Computed values

## InGaZnO4 in a low-density amorphous state at 4.75 g/cm³, Zn atom (bonded to 4 O; 2.76 Å from the defect) at interstitial H (charge +1; as a hydroxyl; nearest metals Zn at 2.4 Å, In at 2.5 Å, Zn at 2.8 Å, Zn at 2.9 Å and Ga at 3.2 Å)
HSE06 on r²SCAN geometries results
remark: such values missed their lab check; a learned potential made the glass; includes a lasting rearrangement of the glass
⁶⁷Zn quadrupolar coupling constant C_Q: 24.0 MHz

## amorphous mixed oxide of indium, gallium and zinc in the atomic proportions 1:3:6, Zn atom (bonded to 4 O; 3.76 Å from the defect) at an O vacancy holding one H (charge +1; as H on metal; the missing O was bonded to 1 In, 1 Ga and 2 Zn; nearest metals Ga at 1.9 Å, Zn at 2.0 Å, Zn at 2.4 Å, In at 2.8 Å and Zn at 3.6 Å)
HSE06 on r²SCAN geometries results
remark: such values missed their lab check; a learned potential made the glass
⁶⁷Zn quadrupolar coupling constant C_Q: 18.4 MHz

## amorphous mixed oxide of indium, gallium and zinc in the atomic proportions 2:1:2, Zn atom (bonded to 4 O at 1.95 to 2.12 Å), undefected host, quenched structure no. 4
DFT (r2SCAN) results
remark: such values missed their lab check; a learned potential made the glass
⁶⁷Zn quadrupolar coupling constant C_Q: 21.1 MHz
quadrupolar asymmetry: 0.53

## amorphous oxide of Ga and Zn in the atomic ratio 1:5, Zn atom (bonded to 4 O; 2.60 Å from the defect) at interstitial H (charge +1; as a hydroxyl; nearest metals Zn at 2.4 Å, Zn at 2.6 Å, Zn at 2.6 Å, Zn at 3.0 Å and Ga at 3.0 Å)
LAK on r²SCAN geometries results
remark: such values missed their lab check; a learned potential made the glass
⁶⁷Zn quadrupolar coupling constant C_Q: -24.2 MHz

## amorphous oxide of In and Zn in the atomic ratio 1:3, Zn atom (bonded to 3 O and 1 H; to 4 O without the defect; 1.66 Å from the defect) at an O vacancy holding one H (charge +1; as H on metal; the missing O was bonded to 1 In and 3 Zn; nearest metals Zn at 1.7 Å, In at 2.1 Å, Zn at 2.2 Å, Zn at 2.5 Å and Zn at 3.1 Å)
DFT (r2SCAN) results
remark: such values missed their lab check; a learned potential made the glass
⁶⁷Zn quadrupolar coupling constant C_Q: 15.0 MHz
quadrupolar asymmetry: 0.55

## amorphous mixed oxide of indium, gallium and zinc in the atomic proportions 1:1:4, Zn atom (bonded to 4 O; 3.40 Å from the defect) at interstitial H (charge -1; as H on metal; nearest metals Zn at 1.7 Å, In at 2.0 Å, Zn at 2.4 Å, Zn at 3.1 Å and Ga at 3.3 Å)
DFT (r2SCAN) results
remark: such values missed their lab check; a learned potential made the glass; usually not the lowest form at this charge
⁶⁷Zn quadrupolar coupling constant C_Q: 33.0 MHz
quadrupolar asymmetry: 0.10

## amorphous mixed oxide of indium, gallium and zinc in the atomic proportions 1:1:2, Zn atom (bonded to 3 O; 2.45 Å from the defect) at interstitial H (charge -1; as a hydroxyl; nearest metals Ga at 2.3 Å, Zn at 2.4 Å, Zn at 2.5 Å, Ga at 2.6 Å and In at 2.8 Å)
HSE06 on r²SCAN geometries results
remark: such values missed their lab check; a learned potential made the glass; metals trap two of the electrons, and in HSE06 such forms are almost never as stable as charge +1; includes a lasting rearrangement of the glass
⁶⁷Zn quadrupolar coupling constant C_Q: 53.1 MHz

## amorphous oxide of In and Zn in the atomic ratio 1:2, Zn atom (bonded to 4 O; 3.85 Å from the defect) at an O vacancy (charge 0; the missing O was bonded to 1 In and 3 Zn; nearest metals In at 1.3 Å, Zn at 1.7 Å, Zn at 2.4 Å, Zn at 2.6 Å and Zn at 3.5 Å)
DFT (r2SCAN) results
remark: such values missed their lab check; a learned potential made the glass
⁶⁷Zn quadrupolar coupling constant C_Q: -21.1 MHz
quadrupolar asymmetry: 0.73

## amorphous mixed oxide of indium, gallium and zinc in the atomic proportions 5:1:6, Zn atom (bonded to 5 O; to 4 O without the defect; 3.27 Å from the defect) at interstitial H (charge -1; as a hydroxyl; nearest metals Zn at 2.4 Å, Zn at 2.5 Å, In at 2.5 Å, Zn at 2.5 Å and In at 2.9 Å)
DFT (r2SCAN) results
remark: such values missed their lab check; a learned potential made the glass; metals trap two of the electrons, and in HSE06 such forms are almost never as stable as charge +1; includes a lasting rearrangement of the glass
⁶⁷Zn quadrupolar coupling constant C_Q: -18.2 MHz
quadrupolar asymmetry: 0.68

## amorphous oxide of In and Zn in the atomic ratio 1:1, Zn atom (bonded to 4 O; 2.90 Å from the defect) at an O vacancy (charge +2; the missing O was bonded to 3 In; nearest metals In at 1.9 Å, In at 2.1 Å, In at 2.6 Å, Zn at 2.9 Å and Zn at 3.3 Å)
LAK on r²SCAN geometries results
remark: such values missed their lab check; a learned potential made the glass
⁶⁷Zn quadrupolar coupling constant C_Q: 22.5 MHz